{"compound": "native copper oxide modeled as Cu2O(100) with 5.6 bridging OH nm⁻²", "system": "reaction BuPO3H2 → O2P(OH)Bu* + H* (by O-H scission; BuPO3H2 = butylphosphonic acid), 1.43 nm² cell", "method": "rev-vdW-DF2//r2SCAN+rVV10", "remark": "r2SCAN+rVV10 missed its lab check on barriers; a lower path may exist", "activation barrier (from the adsorbed state) [eV]": 0.59, "transition-state energy (relative to the separated reactants) [eV]": -0.80}
{"compound": "single ruthenium adatom on suspended monolayer MoSe2 (1H polytype) without defects", "method": "rev-vdW-DF2 on r2SCAN+rVV10 geometries", "remark": "the same calculation in r2SCAN+rVV10 missed its lab check", "energy relative to the free atom (at the transition state for passing through) [eV]": -1.80}
{"compound": "isolated neutral Sn–Ba atom pair", "system": "lowest electronic state found, head-on collision, by centre-of-mass energy", "method": "scalar-relativistic CCSD(T)", "remark": "not checked against measurements", "distance of closest approach (at 1000 eV) [Å]": 0.745, "distance of closest approach (at 3000 eV) [Å]": 0.535}
{"compound": "AlMe3 adsorbed on amorphous SiO2 with 2.1 OSiMe3 and 2.1 OH per nm²", "system": "coverage 0.69 per nm², intact", "method": "rev-vdW-DF2//r2SCAN+rVV10", "remark": "not checked against measurements; distant slab atoms move, so it may depend on the cell's size; one small patch, and a learned potential made the glass; the surface is metastable, as it has a lower form", "adsorption energy (against half a free Al2Me6 molecule) [eV]": -0.49}
{"compound": "bare RuAl(110) following sulfur adsorption, 16.0 × 10¹⁴ cm⁻² S added", "system": "reaction 1/2 S2(g) → S(surface), 1.00 nm² cell", "method": "RPBE//r2SCAN+rVV10", "remark": "r2SCAN+rVV10 missed its lab check; a rebuilt layer, which a real surface needn't reach; r2SCAN+rVV10's magnetism here may be an artefact", "mean reaction energy (from zero up to this coverage) [eV]": -1.46, "mean reaction energy (from 12.0 per nm² up to this coverage) [eV]": -0.82}
{"compound": "clean (100)-oriented tungsten surface", "system": "one impact of a neutral 25 eV He atom, incident along the normal, on a line that passes 1.65 Å from W at the top and 1.80 Å from W at the top, slab at 0 K, depths below the host's highest atom, negative above it", "method": "r2SCAN molecular dynamics", "remark": "one trajectory, not a mean", "kinetic energy of the projectile (at 12.5 fs) [eV]": 3.08, "kinetic energy of the projectile (at 13.8 fs) [eV]": 10.94, "kinetic energy of the projectile (at 21.7 fs) [eV]": 15.65, "kinetic energy of the projectile (at 28.2 fs) [eV]": 18.80, "kinetic energy of the projectile (at 32.4 fs) [eV]": 21.70, "kinetic energy of the projectile (at 38.4 fs) [eV]": 22.13}
{"compound": "aqueous cleavage of the Ti-N bond of Ti(NH2)3-NHTi(NH2)3 (a cluster model of a nitrogen-rich nitride of Ti) by HCl", "system": "3 further explicit waters, etchant at 1 mol/L, its parts already together, direct path with no adduct", "method": "ωB97M-V/C-PCM//B3LYP-D4", "remark": "this method missed its lab check; includes the metal's uptake of water; the metal may hold too few waters; forms with a further bridge, which can be much lower, were left out", "Gibbs energy of the reactant complex relative to the separated reactants (25 °C) [kJ/mol]": -289.0, "Gibbs energy of the transition state relative to the separated reactants (Ti-Cl forms and Ti-N breaks, 25 °C) [kJ/mol]": -227.5, "Gibbs energy of the product complex relative to the separated reactants (25 °C) [kJ/mol]": -278.0}
{"compound": "amorphous HfO2 surface with 6.7 OH groups per nm²", "system": "band of the bend of OH bonded to two Hf (the 2nd highest in wavenumber of 5 such; 2 modes per cell), 1.2 nm² cell", "method": "PBEsol", "remark": "not checked against measurements; one small patch, and a learned potential made the glass", "infrared intensity (per cell, field normal to the surface) [km/mol]": 13}
{"compound": "HfO2:Ti (Pca2₁, Ti on 6.25% of cation sites)", "system": "(001) film at -3% biaxial strain, one quasi-random Hf30Ti2O64 cell, uniform polarization reversal with oxygen crossing the cation planes, through Pbcm", "method": "r2SCAN", "remark": "the same calculation in r2SCAN+rVV10 missed its lab check; real films switch at far lower fields", "intrinsic coercive field from the path's steepest slope (forward) [MV/cm]": 18.6, "intrinsic coercive field from the path's steepest slope (backward) [MV/cm]": 18.5}
{"compound": "an extra H atom in amorphous Ni50Zr50", "system": "mean over cells, without zero-point energy", "method": "r2SCAN", "remark": "this method missed its lab check on diffusion barriers; the glass itself settled at a site, which makes this unsure; for H in metallic glasses such barriers are mostly above the measured ones; a learned potential made the glass", "activation energy of diffusion [eV]": 0.72}
{"compound": "near-interface oxygen vacancy in a-Al2O3/a-InGa3Zn2O8", "system": "0.3 Å into the amorphous InGa3Zn2O8 from interface 1, total charge 0, reaction: the O vacancy + H2 → 2 H on its cations", "method": "HISS", "remark": "one path at one site in one model; not checked against measurements", "forward barrier [eV]": 1.53}
{"compound": "elementary step C2H5* + * → CH3* + CH2* on Al-terminated Al3Ta(110)", "method": "r2SCAN+rVV10//rev-vdW-DF2", "remark": "not checked against measurements", "reaction energy (each species adsorbed separately) [eV]": 0.21}
{"compound": "outward hopping of F atoms at the RhAl(110) surface with Al/Rh termination", "system": "1.3 F atoms/nm², from its most stable site 2.15 to 4.3 Å deep to that on the surface", "method": "BEEF-vdW + harmonic transition-state theory on rescaled rev-vdW-DF2 geometries and vibrations", "remark": "not checked against measurements", "log10 of the rate constant in s⁻¹ (200 °C)": 8.7, "log10 of the rate constant in s⁻¹ (300 °C)": 9.4, "log10 of the rate constant in s⁻¹ (400 °C)": 9.9}
{"compound": "bare (100) face of TiN", "system": "reaction [C4H10N]* + Ru(tmm)(CO)3 → [C4H10N]Ru(tmm)(CO)2* + CO (Ru(tmm)(CO)3 = tricarbonyl(trimethylenemethane)ruthenium) at a full inhibitor layer of butylamine (bound by BuNH2 → C4H10N* + ½ H2; 5.6 per nm²), less one molecule per cell,, 1.78 nm² cell, gas at 10 Pa", "method": "transition-state theory on r2SCAN+rVV10", "remark": "not checked against measurements; a higher saddle may lie on the way; a spectator ligand has slipped on or left its metal; an unconfirmed saddle; with estimated vibrations", "log10 of the reverse rate constant in s⁻¹ (250 °C)": 9.7, "log10 of the reaction probability per collision (250 °C)": -22.5}
{"compound": "near-interface oxygen vacancy in a-Al2O3/a-SiO2", "system": "0.6 Å into the amorphous Al2O3 from interface 1, at a site bonded to 1 Al + 1 Si", "method": "HISS", "remark": "one site in one model; a metastable level in HSE06; a lower structure may be missing; the same calculation in HSE06 missed its lab check", "transition level above valence band of amorphous Al2O3 (+2/+1) [eV]": 3.98}
{"compound": "gaseous GaMe2(hfac)⁻", "system": "doublet, anion of: (hexafluoroacetylacetonato)dimethylgallium", "method": "ωB97X-D3(BJ)", "Ga-C distance (center to ligand) [Å]": 1.985, "Ga-O distance (center to ligand) [Å]": 1.915, "C-Ga-C angle [degrees]": 122, "smallest C-Ga-O angle [degrees]": 108, "largest C-Ga-O angle [degrees]": 109, "O-Ga-O angle [degrees]": 99}
{"compound": "PH3 on hydroxylated wurtzite-phase ZnO(0001) carrying 5.6 μ-OH groups per nm²", "system": "coverage 0.92 per nm², intact", "method": "ωB97M-V//r2SCAN+rVV10", "remark": "not checked against measurements; the slab has an unscreened polarization field; a bond of the surface opens", "adsorption energy (negative if bound) [eV]": -0.41}
{"compound": "polar orthorhombic (space group No. 29) HfO2 co-substituted with Al (3.12% of cation sites) and Gd (3.12% of cation sites) plus compensating O-site vacancies (1.56% of O sites)", "system": "stress-free, one quasi-random Hf30AlGdO63 cell", "method": "LDA", "remark": "not checked against measurements", "lattice constant a [Å]": 5.187, "lattice constant b [Å]": 4.989, "lattice constant c [Å]": 5.018}
{"compound": "aqueous cleavage of the Si-N bond of Si(OH)3-NHSiH3 (a cluster model of silicon nitride) by H2O2 (keeping its O-O bond)", "system": "3 further explicit waters, etchant at 1 mol/L, an alternative to the lowest path found, associative path", "method": "PBE0-D3(BJ)/SMD//B3LYP-D4", "remark": "this method missed its lab check; ωB97M-V's Si-N barriers are far below those from measured etch rates", "Gibbs energy barrier at 25 °C (largest rise from the reactants or any minimum reached first) [kJ/mol]": 93.2}
{"compound": "bond scission in adsorbed N2H4 to give 2 NH2* on the Hf/N-terminated surface of HfN(100)", "method": "RPBE//rev-vdW-DF2", "remark": "the program warned about an electronic state", "activation barrier from the adsorbed reactant [eV]": 0.22, "energy of the transition state relative to the gas-phase reactant [eV]": -0.40}
{"compound": "Cu (111), bare", "system": "reaction SiH3(nBu) → SiH2(nBu)* + H* (SiH3(nBu) = butylsilane), 0.88 nm² cell, gas at 10 Pa", "method": "transition-state theory on optB88-vdW//r2SCAN+rVV10", "remark": "r2SCAN+rVV10 missed its lab check on sticking probabilities; no saddle was found", "log10 of the reaction probability per collision (250 °C)": 0.0}
{"compound": "gaseous HfEt(NMe2)3⁻", "system": "doublet, anion of: tris(dimethylamido)(ethyl)hafnium", "method": "ωB97X-D3(BJ)", "remark": "the ion is at best metastable", "largest N-Hf-N angle [degrees]": 158}
{"compound": "CF3COOH on the fully Si–OH terminated 4H-SiC(0001) surface", "system": "coverage 1.02 per nm², intact", "method": "rev-vdW-DF2//r2SCAN+rVV10", "remark": "not checked against measurements; an idealized termination", "adsorption energy (negative if bound) [eV]": -0.63}
{"compound": "interstitial F in amorphous In-Ga-Zn oxide (In:Ga:Zn = 10:1:1)", "system": "charge -1, as a fluoride ion, with F bonded to Zn at 2.05 Å, In at 2.33 Å, In at 2.35 Å", "method": "r2SCAN", "remark": "a learned potential made the glass", "highest harmonic wavenumber of the defect's atoms, with the host held [cm-1]": 380, "Bader charge of that F [e]": -0.81}